First-principles data

a-InGaZnO4 (cooling rate 3 K/ps), O atom (bonded to 2 Ga and 2 Zn at 1.86 to 2.10 Å), quenched, defect-free, sample ID 5 by r2SCAN (remark: such values missed their lab check; a learned potential made the glass) => quadrupole coupling C_Q of ¹⁷O 3.47 MHz, field-gradient asymmetry η 0.80